Calculated properties

Within PBE, cubic PbSiGe2 (space group No. 216) is found to have a formation energy of 0.23 eV atom⁻¹.

Within PBEsol, Fe3Co7 (space group Amm2) is found to have a formation energy of 0.07 eV atom⁻¹.

Within LDA, Ti3WIrCu5 (space group Amm2) is found to have a formation energy of -0.08 eV atom⁻¹.

tetragonal TaNbSe5 (space group No. 107) was studied in PBEsol, where its formation energy equals -0.22 eV atom⁻¹.

Within PBEsol, tetragonal HoAgSe2 (space group No. 141) is found to have a formation energy of -1.15 eV atom⁻¹.

Cd6S3Se2Te (space group P4/mmm) was studied in PET-MAD-S 1.6 (machine-learned potential), where its formation energy equals -0.62 eV atom⁻¹.

Co4HfZrSi4 (space group Cmmm) was studied in revTPSS (remark: doubtful: it includes the strain energy of another functional's geometry), where its formation energy equals -0.87 eV atom⁻¹.

Within PBEsol, tetragonal Hf3SnO8 (space group No. 121) is found to have a formation energy of -3.15 eV atom⁻¹.

When WN (phase not stated) is measured, the formation enthalpy is -24 kJ/mol. hexagonal WN (space group No. 194) was studied in vdW-DF-cx (remark: doubtful: it includes the strain energy of another functional's geometry), where its formation energy equals -0.60 eV atom⁻¹.

monoclinic ordered ZrS0.25Se1.75 (space group No. 6) was studied in PBE+D3(BJ), where its formation energy equals -1.38 eV atom⁻¹.

Within PET-MAD-S 1.6 (machine-learned potential), cubic ScSn2 (space group No. 227) is found to have a formation energy of 0.05 eV atom⁻¹.

Within PBE, monoclinic HfTi2C3 (space group No. 12) is found to have a formation energy of -0.87 eV atom⁻¹.